HSE06 predicts that interstitial O near the interface of amorphous ZrO2 on amorphous Al2O3 (0.2 Å into the amorphous Al2O3 from interface 2, bonded to 1 Al + 1 O + 2 Zr at charge 0, bonded to 2 Al + 1 Zr at charge -2) (remark: one site in one model; a metastable level; the defect moves or rebonds away from this site; not converged with the cell's size; its depth differs with its charge; this method missed its lab check) has a (-1/-2) charge transition level above the a-ZrO<sub>2</sub> VBM of 1.60 eV, an E<sub>C</sub> − E<sub>t</sub> (-1/-2, a-ZrO<sub>2</sub>) of 3.47 eV, a (-1/-2) charge transition level above the a-Al<sub>2</sub>O<sub>3</sub> VBM of 1.21 eV and an E<sub>C</sub> − E<sub>t</sub> (-1/-2, a-Al<sub>2</sub>O<sub>3</sub>) of 4.23 eV.